Calculated properties

At the rev-vdW-DF2 level, a (110) slab of Al5CuIr4 (P4/mmm, no. 123) (thickness t = 6.3 Å) shows a calculated band gap of 0.0 eV.
At the rMS-RPBEl level, the (100) surface of Zr5FePt2 (Pbam) (10.7 Å film) shows a work function of 2.9 eV.
According to HSE06, a slab cut parallel to the (100) plane of Hf5C4N (parent-cubic {310} orientation, thickness of about 11 Å, with replacement of the outermost carbon by silicon) has a calculated band gap of 0.0 eV.
According to HSE06, iron replacing tungsten (Fe_W) in WAs2 (C2/m, no. 12) (on 1 of 12 sublattice sites) has a density of states within about 0.4 eV of the Fermi level of 0.232 states/eV per atom.
At the r2SCAN level, CuAg7 (P4/mmm, no. 123) shows a density of states within about 0.4 eV of the Fermi level of 0.264 states/eV per atom.
According to PBEsol, arsenic replacing cobalt (As_Co) in HfCo2Si2 (I4/mmm, no. 139) (on 1 of 10 sublattice sites) has a density of states within about 0.4 eV of the Fermi level of 0.570 states/eV per atom.
According to PET-MAD-S 1.6 (machine-learned potential), Ti2RhS4 (C2/m) has a formation energy of -1.4 eV per atom.
According to optB88-vdW, neutral interstitial copper (Cu_i) in GaBaNaF6 (P312, no. 149) (27-atom host supercell, chemical potentials taken from the elemental phases) (remark: doubtful: it includes the strain energy of another functional's geometry) has a formation energy of 2.3 eV.
At the r²SCAN+D3(BJ)-ATM level, TiZr2Mg2 (I4/mmm, no. 139) shows a formation energy of 0.0 eV per atom.
At the MS-PBEl level, a neutral boron monovacancy (V_B) (site 3 of 3) in MoW2NbB4 (Amm2, no. 38) (24-atom host supercell, chemical potentials taken from the elemental phases) (remark: doubtful: it includes the strain energy of another functional's geometry) shows a formation energy of 1.2 eV.
At the PBEsol level, TiFe2In (P4/mmm) shows a lattice constant a of 3.004 Å, a lattice constant c of 5.994 Å, a density of 8.421 g/cm³, a mean distance to the nearest neighbour of 2.559 Å and a shortest distance between two atoms of 2.515 Å.
At the PBEsol level, magnesium replacing cadmium (Mg_Cd) (site 4 of 6) in HgCd6Se7 (R3m, no. 160) (on 1 of 18 sublattice sites) (remark: doubtful: it relaxed to a cell whose proportions differ from the given one's by over 8%) shows a substitution energy of -1.3 eV.